Simulation summary

| formula | case | functional | remark | result |
|---|---|---|---|---|
| amorphous Si₃N₄ with NH₂ and NH (rearranged configuration) | one impact of a neutral 35 eV Ar atom, incident along the normal, on a line that passes 1.12 Å from N 4.2 Å below the top and 0.41 Å from Si 5.2 Å below the top, slab at 0 K, depths below the host's highest atom, negative above it | r2SCAN molecular dynamics | one trajectory, not a mean; a learned potential made the glass | kinetic energy of the slab (at 256.9 fs) 9.46 eV; kinetic energy of the slab (at 297.4 fs) 7.30 eV |
| a-SiO₂ with an areal Si-CH₃ density of 4.1 per nm² | one impact of a neutral 25 eV H atom, incident along the normal, aimed at a point 0.1 Å from the highest Si atom, on a line that passes 1.28 Å from H 1.7 Å above the top and 1.40 Å from C 0.8 Å above the top, slab at 0 K, depths below the host's highest atom, negative above it | r2SCAN molecular dynamics | the pseudopotentials make the closest collision's repulsion too low; one trajectory, not a mean; a learned potential made the glass | kinetic energy of the slab (at 0.1 fs) 0.00 eV; kinetic energy of the slab (at 1 fs) 0.00 eV; kinetic energy of the slab (at 2 fs) 0.00 eV; kinetic energy of the slab (at 2.9 fs) 0.00 eV; kinetic energy of the slab (at 3.8 fs) 0.00 eV; kinetic energy of the slab (at 4.7 fs) 0.02 eV |
| Si(100)-(2×1), with one H on each dimer atom | one impact of a neutral 25 eV Kr atom, incident along the normal, aimed at a point 0.1 Å from the highest Si atom, on a line that passes 0.58 Å from H 1.4 Å above the top and 0.10 Å from Si at the top, slab at 0 K, depths below the host's highest atom, negative above it | r2SCAN molecular dynamics | one trajectory, not a mean | kinetic energy of the slab (at 48.9 fs) 6.95 eV; kinetic energy of the slab (at 66.6 fs) 12.81 eV; kinetic energy of the slab (at 148 fs) 3.30 eV; kinetic energy of the slab (at 268.8 fs) 6.14 eV; kinetic energy of the slab (at 322.9 fs) 5.18 eV; kinetic energy of the slab (at 395.4 fs) 4.38 eV |
| free-standing single-layer hexagonal BN | one impact of a neutral 15 eV Ar atom, incident along the normal, aimed at a point 0.1 Å from the highest B atom, on a line that passes 0.10 Å from B at the top and 1.38 Å from N at the top, slab at 0 K, depths below the host's highest atom, negative above it | r2SCAN molecular dynamics | one trajectory, not a mean | kinetic energy of the slab (at 1.3 fs) 0.00 eV; kinetic energy of the slab (at 8.9 fs) 0.00 eV; kinetic energy of the slab (at 16.6 fs) 0.03 eV; kinetic energy of the slab (at 26.2 fs) 1.09 eV; kinetic energy of the slab (at 29.8 fs) 2.78 eV; kinetic energy of the slab (at 61.9 fs) 6.00 eV |
| fluorinated monoclinic HfO₂(-111) surface with 18.3 F atoms per nm² | one impact of a neutral 25 eV Ar atom, incident at 30° from the normal, on a line that passes 1.02 Å from F 1.2 Å above the top and 1.97 Å from F 1.0 Å above the top, slab at 0 K, depths below the host's highest atom, negative above it | r2SCAN molecular dynamics | the total energy wasn't well conserved; one trajectory, not a mean | kinetic energy of the slab (at 1.2 fs) 0.00 eV; kinetic energy of the slab (at 7.1 fs) 0.00 eV; kinetic energy of the slab (at 13 fs) 0.00 eV; kinetic energy of the slab (at 18.9 fs) 0.03 eV; kinetic energy of the slab (at 25 fs) 1.05 eV; kinetic energy of the slab (at 27.5 fs) 2.76 eV |
| Cl-covered Si₀.₅Ge₀.₅(100)(2×1) (two Cl per dimer, one on each atom) | one impact of a neutral 35 eV Ar atom, incident along the normal, aimed at a point 0.1 Å from the highest Si atom, on a line that passes 0.64 Å from Cl 1.9 Å above the top and 0.10 Å from Si at the top, slab at 0 K, depths below the host's highest atom, negative above it | r2SCAN molecular dynamics | one trajectory, not a mean | kinetic energy of the slab (at 437.3 fs) 7.68 eV |
| bare Mo(110) | one impact of a neutral 25 eV Ar atom, incident along the normal, aimed at a point 0.1 Å from the highest Mo atom, on a line that passes 0.10 Å from Mo at the top and 1.47 Å from Mo 2.1 Å below the top, slab at 0 K, depths below the host's highest atom, negative above it | r2SCAN molecular dynamics | one trajectory, not a mean | kinetic energy of the slab (at 1.2 fs) 0.00 eV; kinetic energy of the slab (at 7.1 fs) 0.00 eV; kinetic energy of the slab (at 13 fs) 0.00 eV; kinetic energy of the slab (at 19 fs) 0.00 eV; kinetic energy of the slab (at 25.5 fs) 0.81 eV; kinetic energy of the slab (at 28.5 fs) 4.41 eV |